Computed values

## Fe$_{3}$PbSi$_{2}$ (P6/mmm)
r²SCAN results
net magnetic moment μ: 0.00 μB/atom

## NaLaMgH$_{6}$ (P3)
r²SCAN results
mean atomic volume: 11.1 Å³ per atom